Simulation summary

According to HSE06 ΔSCF on r2SCAN geometries, an In atom (with a share of the trapped electrons; neighbours O at 2.19 and 2.44 Å; nearest metal Zn at 3.35 Å; 2.91 Å from the defect) at an O vacancy holding one H (charge -1; as H on metal; the missing O was bonded to 3 In; nearest metals In at 2.0 Å, In at 2.6 Å, In at 2.9 Å, Zn at 3.1 Å and In at 3.6 Å) in low-density amorphous InGaZnO₄ (4.75 g/cm³) (remark: not checked against measurements; a learned potential made the glass; metals trap two of the electrons, and in HSE06 such forms are almost never as stable as charge +1; without the cell's charged background, about 0.2 eV higher per unit of positive charge) has an In 3d BE shift vs. mean In BE of the defect-free film of 0.11 eV. At the PBEsol level, Sr-doped m-ZrO₂ (P21/c), 6.25 cat% Sr, with 3.12% compensating O vacancies (fully relaxed, single Zr₃₀Sr₂O₆₂ SQS) shows a mean strain-clamped static permittivity, electronic plus ionic of 21.3, a lowest principal static κ at fixed strain of 18.0, an ε2^S (static, ε1^S ≤ ε2^S ≤ ε3^S, principal values) of 21.7 and a highest principal component of the static clamped-strain permittivity of 24.1. According to PBE0-D3(BJ)//ωB97X-D3(BJ), the gas-phase ion-pair formation e⁻ + SnMe2(OH) → SnMe(OH)⁺ + CH3⁻ + e⁻ (remark: not checked against measurements) has a thermodynamic threshold energy at 0 K of 9.49 eV. At the HSE06 + Boltzmann transport with a constant mean free path level, B2 YMg (Pm-3m) (r2SCAN structure) (remark: the same calculation in r2SCAN missed its lab check; the mean Hall coefficient's sign depends on the scattering that is assumed) shows an ordinary RH (295 K, B → 0) of 1.49 ×10⁻¹⁰ m³/C. At the r2SCAN level, Zn on Si's site in alpha-quartz SiO2 (P3221) (in its lowest form at each charge) (remark: the supercell may bias an open shell's anisotropy; not checked against measurements) shows a lowest principal value of the defect elastic dipole, q = -1, Fermi energy at the valence-band maximum (expansion positive) of 0.9 eV, an intermediate principal component of the defect elastic dipole in charge state -1, Fermi energy at the valence-band maximum, positive for a defect that expands the host of 1.3 eV and a largest principal elastic dipole component, q = -1, Fermi level referenced to and set at the VBM (positive sign for lattice dilation) of 6.0 eV. According to r2SCAN+rVV10//rev-vdW-DF2, SiH₃OC(CH₃)(CHC(CH₃)(O))(a) fragmentation to acac(a) + SiH₃(a) on (011)-oriented PtSi with a terminating layer of Si (axes chosen so that b < a < c) (acac: acetylacetonate) (remark: the same calculation in rev-vdW-DF2 missed its lab check; the saddle is mainly another motion than the bond's breaking) has an apparent activation energy relative to the gas-phase reactant of -1.66 eV. At the LDA level, ferroelectric Pca21-phase HfO₂ with uncompensated V_O (3.12% of O sites) (0 GPa, relaxed Hf₃₂O₆₂ supercell, single domain, 1-axis on the long axis, 3-axis on the polarization vector as defined from cubic fluorite) (remark: not checked against measurements) shows an elastic constant C11 of 420 GPa, an elastic constant C22 of 400 GPa, an elastic constant C33 of 365 GPa, an elastic constant C23 of 131 GPa, an elastic constant C13 of 131 GPa and an elastic constant C12 of 170 GPa. According to r2SCAN on HSE06 geometries, Al on Zr's site next to a vacancy of O in HfZrO4 (Pc) (polar orthorhombic phase, Hf and Zr in alternate (001) planes, charge +2, spin 1/2, on the O site with 2 Hf and 2 Zr at a mean 2.19 Å, about C1 symmetry, nucleus: O with 1 Al at 1.98 Å, 1 Zr at 2.04 Å and 1 Hf at 2.14 Å, 2.41 Å from the atom with the most spin) (remark: in a test radical the isotropic part was over 25% off the all-electron value) has an isotropic ¹⁷O hyperfine constant A_iso of -39.9 MHz and an anisotropic part b of the ¹⁷O hyperfine interaction (A∥ = a_iso + 2b) of -29.0 MHz. At the optB88-vdW//rev-vdW-DF2 level, the dissociation of adsorbed CH₂CH into adsorbed CH₂C and H on the Al/Ni-terminated NiAl(110) surface (remark: not checked against measurements) shows a reaction energy with each species adsorbed separately of 0.03 eV. At the CCSD(T)//PBE0-D3(BJ) level, the gas-phase reaction ZrEt3 → ZrEt2 + Et (remark: not checked against measurements; a ground state's spin is unsure) shows a bond dissociation enthalpy (BDE) at 298 K of 273.5 kJ/mol. According to rev-vdW-DF2//r2SCAN+rVV10, the etch step *MoO2F + *F → MoO2F2(g) (the Mo is an adatom, and takes F from the terrace) on Mo(110) with 8.0 F per nm² on its terrace (1.12 nm² cell) (remark: not checked against measurements; the products lie above the transition state; the saddle covers only part of the step; the saddle may be that of another motion) has an energy barrier referenced to an intermediate of 0.50 eV and an overall barrier height with desorption, max(Ej − Ei) for state j after state i of 3.43 eV. According to r2SCAN, Pt on Si's site in diamond cubic Si (Fd-3m) (neutral) (remark: rough, as its electronic state depends on the k-points; rough, as an atom is too loosely held to be harmonic) has a Pt–Si stretching force constant for the 3 nearest Si neighbors of 8.5 eV/Å² and a k_stretch(Pt–Si) for the 4th nearest Si of 9.3 eV/Å². At the r2SCAN level, a vanadium interstitial in vanadium disilicide (P6₂22) (remark: a host atom left its site as it relaxed) shows a point-defect relaxation volume from a 243-site supercell calculation of 22.0 Å³, a d_min(defect–Si) of 2.08 angstrom and a Q_Bader(V), defect atom of 0.08 e. According to r2SCAN with semicore states, a Ga atom (bonded to 4 O at 1.81 to 1.90 Å) in amorphous In-Ga-Zn-O (In:Ga:Zn = 3:2:1) (quenched structure 2, no defects) (remark: such values missed their lab check; a learned potential made the glass) has a ⁷¹Ga C_Q of 19.1 MHz. At the LAK on r2SCAN geometries level, a Zn atom (bonded to 4 O; 2.51 Å from the defect) at an O vacancy (charge +2; the missing O was bonded to 1 In and 3 Zn; nearest metals Zn at 2.2 Å, In at 2.3 Å, Zn at 2.5 Å, Zn at 2.5 Å and Zn at 3.4 Å) in amorphous In-Ga-Zn-O (In:Ga:Zn = 3:1:2) (remark: such values missed their lab check; a learned potential made the glass) shows a C_Q (e²qQ/h) of ⁶⁷Zn of 36.0 MHz. At the r2SCAN+rVV10 level, the reaction N-H* + Ta(NtBu)(NEt2)3 → N-Ta(NtBu)(NEt2)2* + HNEt2 (first ligand exchange) on β-Si₃N₄(0001) terminated with 6.0 NH₂ and 6.0 NH groups per nm² (A = 1.50 nm² per surface cell) shows a d_Ta-N (new bond, final state) of 2.01 angstrom.